Hg2Mg3S4Se (space group R3m), -2% biaxial strain in the (0001) plane | DFT (PBEsol) | strain perpendicular to the (0001) plane 2.006 %
RuNi (space group R-3m), +2% biaxial strain in the (0001) plane | r2SCAN meta-GGA | strain perpendicular to the (0001) plane -1.201 %
GaIn2As3 (space group P3m1, trigonal), ε_biax = +3% in the (0001) plane | DFT (PBEsol) | strain perpendicular to the (0001) plane -1.722 %
Fe3LaSi2 (space group P6/mmm, hexagonal), ε_biax = -1.2% in the (0001) plane | DFT (PBE) | strain perpendicular to the (0001) plane 0.958 %
GeTa2C2Sn (space group P3m1, trigonal), ε_biax = +1% in the (0001) plane | DFT-LDA | strain perpendicular to the (0001) plane -0.764 %
2H-AlAgO2, ε_biax = +3% in the (0001) plane | DFT (PBEsol) | strain perpendicular to the (0001) plane -0.892 %
Pt5SSe5Te4 (space group P3m1, trigonal), ε_biax = -1% in the (0001) plane | PBE+D3(BJ) | strain perpendicular to the (0001) plane 1.453 %
4Hb-TaSe2, ε_biax = -2.4% in the (0001) plane | PBE+D3(BJ) | strain perpendicular to the (0001) plane 0.976 %
Sc2YN3 (space group P-3m1, trigonal), ε_biax = +0.5% in the (0001) plane | DFT (PBEsol) | strain perpendicular to the (0001) plane -0.239 %
NbWSe2Te2 (space group P3m1, trigonal), ε_biax = +0.8% in the (0001) plane | rev-vdW-DF2 | strain perpendicular to the (0001) plane -0.405 %
Hf3P2S3 (space group P-62m, hexagonal), ε_biax = +0.5% in the (0001) plane | DFT (PBE) | strain perpendicular to the (0001) plane -0.251 %
AgOsS3 (space group R3c, rhombohedral), ε_biax = +2% in the (0001) plane | DFT (PBE) | strain perpendicular to the (0001) plane -3.525 %
Cr3C2N (space group P-62m, hexagonal), ε_biax = -1.6% in the (0001) plane | DFT (PBE) (remark: doubtful) | strain perpendicular to the (0001) plane 0.660 %
EuGe2 (space group P6/mmm, hexagonal), ε_biax = +2% in the (0001) plane | DFT-LDA | strain perpendicular to the (0001) plane -1.129 %
ZnCdTe2 (space group P3m1, trigonal), ε_biax = -1.5% in the (0001) plane | DFT (PBEsol) | strain perpendicular to the (0001) plane 0.992 %
GaBP2 (space group P3m1, trigonal), ε_biax = +2% in the (0001) plane | DFT (PBEsol) | strain perpendicular to the (0001) plane -0.508 %
NbMoS2Se2 (space group P-6m2), -3% biaxial strain in the (0001) plane | rev-vdW-DF2 | strain perpendicular to the (0001) plane 1.340 %
SnAu3Pd (space group P3m1, trigonal), ε_biax = -0.75% in the (0001) plane | r2SCAN meta-GGA | strain perpendicular to the (0001) plane 0.994 %
InSc4N5 (space group R-3m, rhombohedral), ε_biax = -0.75% in the (0001) plane | DFT (PBEsol) | strain perpendicular to the (0001) plane 0.375 %
SnFe6LiGe3 (space group R3m, rhombohedral), ε_biax = -2.4% in the (0001) plane | DFT (PBEsol) | strain perpendicular to the (0001) plane 2.101 %
Ga2PSb (space group R3m, rhombohedral), ε_biax = +1% in the (0001) plane | DFT (PBE) | strain perpendicular to the (0001) plane -0.422 %
AlIn2Sb2As (space group P3m1, trigonal), ε_biax = +1.2% in the (0001) plane | DFT (PBEsol) | strain perpendicular to the (0001) plane -0.713 %
Bi5SbTe6 (space group P3m1, trigonal), ε_biax = -1.5% in the (0001) plane | PBE+D3(BJ) | strain perpendicular to the (0001) plane 1.688 %
HfZrCN (space group R3m), +3% biaxial strain in the (0001) plane | DFT (PBEsol) | strain perpendicular to the (0001) plane -1.848 %
GeSi2 (space group P-3m1, trigonal), ε_biax = +3.6% in the (0001) plane | DFT (PBEsol) | strain perpendicular to the (0001) plane -1.364 %
Ti3C2Ge (space group P63/mmc), +1.5% biaxial strain in the (0001) plane | DFT (PBEsol) | strain perpendicular to the (0001) plane -0.831 %
Na5Cl4Br (space group R-3m, rhombohedral), ε_biax = -0.75% in the (0001) plane | DFT (PBEsol) | strain perpendicular to the (0001) plane 0.678 %
HfZrC2 (space group R-3m), +2% biaxial strain in the (0001) plane | DFT (PBEsol) | strain perpendicular to the (0001) plane -1.165 %
Ti12BCSi4 (space group P-62m, hexagonal), ε_biax = +1.6% in the (0001) plane | DFT (PBE) | strain perpendicular to the (0001) plane -1.208 %
GeSi5 (space group P3m1), +1% biaxial strain in the (0001) plane | DFT (PBE) | strain perpendicular to the (0001) plane -0.287 %
Ni3Li2SbO8 (space group R-3m, rhombohedral), ε_biax = +1.5% in the (0001) plane | DFT (PBEsol) | strain perpendicular to the (0001) plane -1.058 %
SnSSe (space group P6_3mc, hexagonal), ε_biax = +1.5% in the (0001) plane | PBE+D3(BJ) | strain perpendicular to the (0001) plane -1.236 %